First-principles data

O-deficient, Na-doped monoclinic ZrO2 (P21/c), 6.25% of cation sites holding Na and 4.69% of O sites empty for charge neutrality, stress-free, one quasi-random Zr30Na2O61 cell | HSE06 on r²SCAN+rVV10 geometries (remark: not checked against measurements) | energy of the highest filled state with respect to the polar Pca2_1 phase's, with the anions as the alignment reference: 0.02 eV | conduction-band offset relative to the polar Pca21 phase (anion-aligned): -0.03 eV
tetragonal (P42/nmc) HfO2 with La on 9.38% of the cation sites and V on 9.38% of the cation sites, stress-free, one quasi-random Hf26La3V3O64 cell | HSE06 on r²SCAN+rVV10 geometries (remark: not checked against measurements; the polar phase is strongly distorted; the tetragonal cell is distorted, and is tetragonal only on average) | energy of the highest filled state with respect to the polar Pca2_1 phase's, with the anions as the alignment reference: 0.04 eV | conduction-band offset relative to the polar Pca21 phase (anion-aligned): 0.24 eV